First-principles data

formula	space group	case	method	remark	result
LaAuAs	I41md, tetragonal	-	SevenNet-l3i5 (machine-learned potential)	-	V/N 24.7 Å3/atom
2H-silicon carbide	P63mc, hexagonal	+1.6% equibiaxial strain in (11-20)	Tersoff (force field)	-	ΔE vs. the undeformed cell 8.618 meV/atom; average of the two in-plane principal stresses (tension taken as positive) 8.603 GPa
Ba2Sc2Ag2SeS5	Cm, monoclinic	-	rev-vdW-DF2	-	calculated direct band gap 0.678 eV
Al2PSb	P3m1, trigonal	-	PBE0	-	calculated direct band gap 1.556 eV
LaPdGaAl2	Imm2, orthorhombic	-	GGA-PBEsol	-	heat of formation -0.71 eV atom⁻¹
ScPtAs	F-43m, cubic	-	DFT-LDA	without LO-TO splitting	top zone-centre optical mode 250 1/cm
MgHg4S3Te2	R3m	-	DFT-LDA	-	heat of formation -0.31 eV atom⁻¹
TiPd2Zn	P4/mmm, tetragonal	-	PET-OMAD-S (machine-learned potential)	-	V/N 14.6 Å3/atom
V5TaIr2	P-4m2, tetragonal	-	DFT-LDA	doubtful: it includes the strain energy of another functional's geometry	heat of formation -0.46 eV atom⁻¹
Sn7C	Pmm2, orthorhombic	-	GGA-PBEsol	-	V/N 29.1 Å3/atom
Ca6SnS8	Fm-3m	-	r2SCAN meta-GGA	-	lowest ω_opt(Γ) (< 0 if imaginary) 100.8 1/cm
Ge7S5SeTe	R3m	-	MACE-MPA-0 (machine-learned potential)	-	lowest ω_opt(Γ) (< 0 if imaginary) 26.88 1/cm